DFT results

r2SCAN+rVV10 predicts that V<sub>4</sub>SiTe<sub>8</sub> (space group F-43m) has a magnetization M of 0.60 μB per atom.
r²SCAN predicts that Yb4OCl6 (space group P63mc) has an Yb 5d orbital occupancy per atom of 0.9, an occupied Yb 5d band centre relative to the VBM of -6.70 eV, an Yb 4f orbital occupancy per atom of 13.9, an occupied Yb 4f band centre relative to the VBM of -0.17 eV, an O 2p orbital occupancy per atom of 4.9 and an occupied O 2p band centre relative to the VBM of -5.34 eV.